Simulation summary

gadolinium molybdate (Gd₂Mo₃O₁₂) (space group No. 32) was studied in r²SCAN+U (remark: the magnetic order is undecided), where its total magnetic moment per atom equals 0.00 μB per atom. In₈SbP₇ (space group No. 216) was studied in r²SCAN+rVV10, where its total magnetic moment per atom equals 0.00 μB per atom. Within r²SCAN+rVV10, intermetallic CaPb (space group No. 123) is found to have a total magnetic moment per atom of 0.00 μB per atom. (BrOF₂)(AsF₆) (space group No. 33) was studied in r²SCAN+rVV10, where its total magnetic moment per atom equals 0.00 μB per atom. Within DFT-r2SCAN, intermetallic Co₂Al₃ (space group No. 164) (remark: the magnetic order is undecided) is found to have a total magnetic moment per atom of 0.21 μB per atom. intermetallic MnOs (space group No. 187) was studied in DFT-r2SCAN, where its total magnetic moment per atom equals 0.00 μB per atom. Within r²SCAN+U, CuSiO3 (space group Pmma) is found to have a total magnetic moment per atom of 0.00 μB per atom. Cd₃AsI₃ (space group No. 62) was studied in r²SCAN+rVV10, where its total magnetic moment per atom equals 0.00 μB per atom. selenium(IV) oxide (SeO₂) (space group No. 135) was studied in r²SCAN+rVV10, where its total magnetic moment per atom equals 0.00 μB per atom. Within r²SCAN+rVV10, CoC4H2O4·3H2O (space group Cc) (remark: the magnetic order is undecided) is found to have a total magnetic moment per atom of 0.15 μB per atom. intermetallic HfZr₃ (space group No. 191) was studied in DFT-r2SCAN, where its total magnetic moment per atom equals 0.00 μB per atom. Within DFT-r2SCAN, BaZnF4 (space group Cmc21) is found to have a total magnetic moment per atom of 0.00 μB per atom. Within DFT-r2SCAN, CdInPS (space group R3m) is found to have a total magnetic moment per atom of 0.00 μB per atom. Within DFT-r2SCAN, wulfenite (lead(II) molybdate) is found to have a total magnetic moment per atom of 0.00 μB per atom. Y5Au2 (space group C2/c) was studied in DFT-r2SCAN, where its total magnetic moment per atom equals 0.00 μB per atom. Within r²SCAN+rVV10, Cu₂ZnSiTeS₃ (space group No. 8) is found to have a total magnetic moment per atom of 0.00 μB per atom. Within DFT-r2SCAN, intermetallic Ni₃Zn (space group No. 139) is found to have a total magnetic moment per atom of 0.39 μB per atom. intermetallic TaRu₂ (space group No. 62) was studied in DFT-r2SCAN, where its total magnetic moment per atom equals 0.00 μB per atom. intermetallic Zr₅Pb₃ (space group No. 193) was studied in DFT-r2SCAN, where its total magnetic moment per atom equals 0.00 μB per atom. Within r²SCAN+U, neodymium nickel oxide (Nd₂NiO₄) (space group No. 64) (remark: 4f moments left out) is found to have a total magnetic moment per atom of 0.00 μB per atom. cesium copper tantalum selenide (Cs₂CuTaSe₄) (space group No. 70) was studied in r²SCAN+rVV10, where its total magnetic moment per atom equals 0.00 μB per atom. Within DFT-r2SCAN, intermetallic ThPt₂ (space group No. 139) is found to have a total magnetic moment per atom of 0.00 μB per atom. Within DFT-r2SCAN, MoRhP (space group Pnma) is found to have a total magnetic moment per atom of 0.00 μB per atom. Within r²SCAN+rVV10, GaGeTe (space group R-3m) is found to have a total magnetic moment per atom of 0.00 μB per atom. CaPO3F·2H2O (space group P-1) was studied in HSE06+D3, where its total magnetic moment per atom equals 0.00 μB per atom. Within r²SCAN+U, lead titanium oxide (PbTi₂O₆) (space group No. 12) is found to have a total magnetic moment per atom of 0.00 μB per atom. Within DFT-r2SCAN, intermetallic YRh₂ (space group No. 227) is found to have a total magnetic moment per atom of 0.00 μB per atom. W3Mo (space group Fm-3m) was studied in DFT-r2SCAN, where its total magnetic moment per atom equals 0.00 μB per atom. CaSb4Te7 (space group P-3m1) was studied in DFT-r2SCAN, where its total magnetic moment per atom equals 0.00 μB per atom. Within DFT-r2SCAN, CaFe2As2 (space group I4/mmm) is found to have a total magnetic moment per atom of 0.00 μB per atom. Within DFT-r2SCAN, intermetallic FePt₂Cu (space group No. 123) is found to have a total magnetic moment per atom of 0.00 μB per atom. YTaC2 (space group R-3m) was studied in DFT-r2SCAN, where its total magnetic moment per atom equals 0.00 μB per atom.